Crystal; Symmetry; System; Method; Remark; Result
Si(110) surface with each topmost Si atom bonded to one H atom; -; etch step (*Si)(*SiH)2Si• + XeF2(g) → (*Si)(*SiH)2SiF + XeF(g) (the dangling bond taking F from XeF2), lateral cell size: 1.25 nm²; HSE06-D3(BJ)//r2SCAN+rVV10; "not checked against measurements; other bonds change too"; "reaction energy from separated reactants to separated products -3.27 eV; reaction energy before product desorption (relative to isolated reactants) -6.22 eV; desorption energy of the gas-phase product 2.96 eV"
pristine Co(0001) slab; -; band of the symmetric Co-O stretch of O bonded to three Co (one mode per cell) at the reacting site after the step MoO2Cl2 → MoOCl2* + O*, slab model with a cell area of 0.8 nm²; rev-vdW-DF2; the product may have lower forms; average length of the stretching bonds 1.851 Å
4H-carborundum; -; Hg substitutional on Si (Hg_Si), 4H structure, defect charge -1, electron spin 1/2, hexagonal silicon lattice position, roughly C1 symmetry; HSE; -; "total carbon spin population 0.84 electrons; total mercury spin population 0.11 electrons; total silicon spin population 0.05 electrons"
Pt2Al3; P-3m1; free-standing 1.17 nm thick (10-10) film, 10 atomic layers, both faces Al-terminated; RPBE on rescaled r2SCAN geometries; -; DOS at EF 0.159 states/(eV atom)
zircon-type hafnium(IV) silicate; -; Fe substitutional on Hf (Fe_Hf), charge -1, spin 5/2, about D2d symmetry, nucleus: Si with 4 O at 1.62 to 1.63 Å, 3.56 Å from the atom with the most spin, mean of 4 alike; PBEsol on HSE06 geometries; -; atomic spin population (Voronoi partitioning) 0.007 electrons
amorphous Ga-Zn-O with Ga:Zn = 2:1; -; O atom (bonded to 2 Ga and 1 Zn at 1.88 to 2.03 Å), quenched, defect-free, sample ID 3; LAK on r2SCAN geometries; "such values missed their lab check; a learned potential made the glass"; ¹⁷O quadrupole coupling constant (C_Q) 5.45 MHz
interstitial H in amorphous In-Sn-Zn oxide (In:Sn:Zn = 3:1:2); -; 145-atom sample no. 2, Fermi level at the conduction band minimum, against ½H2; r²SCAN; "a learned potential made the glass; the activation energy is too high, to judge by measurements on In-Ga-Zn oxides"; E_form,min + E_mig (long-range), charge +1 -0.44 eV
hexagonal lanthanum(III) oxide; -; O vacancy complexed with an Al substitutional on La (V_O–Al_La), charge +1, spin 1/2, on the O site with 6 La at a mean 2.73 Å, about Cs symmetry, nucleus: La with 6 O at 2.34 to 2.77 Å, 3.89 Å from the atom with the most spin, mean of 2 alike; PBEsol on HSE06 geometries; the isotropic part lacks core polarization; "¹³⁹La isotropic hyperfine coupling constant 209 MHz; anisotropic HF constant b of ¹³⁹La (defined by A∥ = a + 2b) 21.9 MHz"
MeCp adsorbed on Hf/N-terminated HfN(100); -; -; rev-vdW-DF2; -; "nearest-neighbour C_ads–Hf_surf distance 2.77 Å; longest C-C bond length in the adsorbate 1.50 Å"
initially bare ZrN(100), after replacing 2.4 N per nm² by 2 O each; -; reaction N(surface) + 2 H2O(g) → 2 O(surface) + NH3(g) + 1/2 H2(g), 0.84 nm² cell; rev-vdW-DF2//r2SCAN+rVV10; "not checked against measurements; a rebuilt layer, which a real surface needn't reach"; "mean reaction energy between zero coverage and this coverage -1.84 eV; avg. reaction energy, initial coverage 1.2 nm⁻², final coverage as stated -2.04 eV"
molybdenum mononitride; Pnma; vacancy-mediated Y diffusion, on the Mo site, paired with a V_Mo, axes b < c < a; r²SCAN; "this method missed its lab check; the perfect host can distort, which makes this less sure; a structure wasn't relaxed in its final electronic state"; activation energy of diffusion at a fixed vacancy concentration 2.38 eV
gas-phase formation of HfH3(CH3O) and BH2OCH3 from HfH2(CH3O)2 and BH3 via ligand exchange; -; -; ωB97M-V//ωB97X-D3(BJ); not checked against measurements; "ΔH_rxn at 298 K 47.1 kJ mol⁻¹; Gibbs free energy change for the reaction at 100 °C and 1 bar 49.1 kJ mol⁻¹; Gibbs free energy change for the reaction at 200 °C and 1 bar 49.0 kJ mol⁻¹; Gibbs free energy change for the reaction at 300 °C and 1 bar 48.7 kJ mol⁻¹; Gibbs free energy change for the reaction at 400 °C and 1 bar 48.4 kJ mol⁻¹"
clean MgO(100) surface; -; ordered monolayer of the alcohol C18H38O (R-OH → RO* + H*, R = octadecyl, H* on a surface anion), molecules packed at 3.25 per nm², 2 to a cell; rev-vdW-DF2; "this kind of calculation missed its lab check; such tilts were far too large; protons moved, so the layer isn't quite the equation's product"; average chain tilt angle with respect to the surface normal 56 deg
Co(CO)3(NO)* → Co(CO)2(NO)* + CO* step on a mixed Al/Co-terminated CoAl(110) slab carrying 4.4 co-adsorbed CH3 per nm²; -; periodic surface cell of 0.91 square nanometres; r2SCAN+rVV10//rev-vdW-DF2; "the same calculation in rev-vdW-DF2 missed its lab check on clean surfaces' barriers; the layer rearranges into a higher form than its reference, and a lower one may exist; the saddle has no imaginary mode on a rigid slab; the slab's lower magnetic state isn't used; further bonds break past the saddle"; activation energy from the adsorbed reactant 0.01 eV
(CH3)2NNH2* dissociation to CH3N(CH2)NH2* and H* on Ir(111) with 1.9 preadsorbed methylcyclopentadienyl groups per nm²; -; periodic surface cell of 1.61 square nanometres; harmonic transition-state theory on r2SCAN+rVV10//rev-vdW-DF2; "the same calculation in rev-vdW-DF2 missed its lab check on clean surfaces' barriers; may be too fast, as any rise to the separated fragments isn't counted"; "decadic logarithm of the forward rate coefficient in s⁻¹ at 200 °C 5.5; decadic logarithm of the forward rate coefficient in s⁻¹ at 300 °C 6.7; decadic logarithm of the forward rate coefficient in s⁻¹ at 400 °C 7.6"
clean GaN(10-10); -; "C atom (in C6O5W; bonded to O and W, and to N of the surface) of reacted W(CO)6 (split into C6O5W (on Ga and N) and O (on Ga)), surface coverage 1.01 nm⁻²"; HSE06 ΔSCF on r2SCAN+rVV10 geometries; "its lab check passed, but had no case like this; other products may be lower; less sure, as electrons probably drifted into a level that the hole pulls down"; C 1s core ionization energy (relative to the vacuum level of the surface with no adsorbate, calibrated using one experimental peak) 291.84 eV
amorphous In-Ga-O with In:Ga = 3:1; -; "In atom (bonded to 6 O; 3.62 Å from the defect) at interstitial H (charge -1; as H on metal; nearest metals In at 1.8 Å, Ga at 2.1 Å, In at 2.7 Å, In at 2.9 Å and In at 3.3 Å)"; r²SCAN; "not checked against measurements; a learned potential made the glass; usually not the lowest form at this charge; without the cell's charged background, about 0.2 eV higher per unit of positive charge; with the core hole its sign may differ"; "initial-state contribution to the In 1s binding energy shift from the average over In atoms in the defect-free film 0.04 eV; initial-state In 1s core-level binding energy shift relative to the same atom in the defect-free structure -0.02 eV"
Ta2AlC; P6_3/mmc; Os substitutional on C (Os_C); PBEsol on r2SCAN geometries; "not checked against measurements; the whole cell distorts, so it may depend on the cell's size"; Os impurity formation energy, referenced to bulk Os and diamond 6.03 eV
gaseous carbonyl sulfide (COS); -; C atom (bonded to O and S), free molecule; all-electron r2SCAN ΔSCF on r2SCAN+rVV10 geometries; -; EB(C 1s) − EB(C 1s of C bonded to 4 H in gas-phase CH4) 4.54 eV
surface reaction MoF5* + SiI3* → MoF4* + SiFI3* on an Mo/Si-terminated (110) slab of tetragonal MoSi2; -; -; rev-vdW-DF2; "this method missed its lab check; only an estimate, as no saddle converged; further bonds break past the saddle"; activation barrier with respect to the separately adsorbed reactants 0.83 eV
Cu_Al at the CSL interface between NiAl(110) and wurtzite AlN(000-1) with N termination of the AlN; -; one solute per 0.93 nm² of interface, lattice-matched at 8:11 surface cells with a 12.4° twist, mismatch strain of 3.7% and -2.7% taken up by AlN; r²SCAN; "not checked against measurements; an idealized interface, with no sites tried inside the AlN"; energy change on moving the solute from a substitutional site in bulk NiAl to the most stable segregation site -0.32 eV
amorphous In-Ga-O with In:Ga = 2:1; -; "Ga atom (bonded to 6 O; 3.39 Å from the defect) at interstitial H (charge -1; as H on metal; nearest metals In at 1.9 Å, In at 1.9 Å, Ga at 2.3 Å, In at 3.2 Å and Ga at 3.3 Å)"; LAK on r2SCAN geometries; "such values missed their lab check; a learned potential made the glass; usually not the lowest form at this charge; the sign means little, as η is near 1"; ⁷¹Ga QCC (C_Q) -10.9 MHz
O vacancy filled by one H in amorphous In-Sn-Zn oxide, In:Sn:Zn atomic ratio 1:1:1; -; averaged across sites; HSE06 (relaxed in HSE06); "a learned potential made the glass; not checked against measurements"; "reaction energy (eV/H) for vacancy filling from gaseous H2, empty q = 0, filled q = +1, Fermi level pinned at the CBM, negative = favorable -0.38 eV; reaction energy (eV/H) for vacancy filling from gaseous H2, empty q = +2, filled q = +1, Fermi level pinned at the CBM, negative = favorable -0.26 eV"
amorphous In-Zn oxide (In:Zn = 5:1); -; "In atom (with a share of the trapped electrons; neighbours O at 2.05, 2.06 and 2.19 Å; nearest metal In at 2.82 Å; 2.88 Å from the defect) at an O vacancy holding one H (charge -1; as H on metal; the missing O was bonded to 3 In; nearest metals In at 1.7 Å, In at 2.0 Å, In at 2.3 Å, In at 2.9 Å and Zn at 3.4 Å)"; r²SCAN; "not checked against measurements; a learned potential made the glass; the structure isn't a minimum in HSE06; it may ionize in a larger cell; metals trap two of the electrons, and in HSE06 such forms are almost never as stable as charge +1; without the cell's charged background, about 0.2 eV higher per unit of positive charge; with the core hole its sign may differ"; "initial-state contribution to the In 1s binding energy shift from the average over In atoms in the defect-free film 0.15 eV; initial-state In 1s core-level binding energy shift relative to the same atom in the defect-free structure 0.16 eV"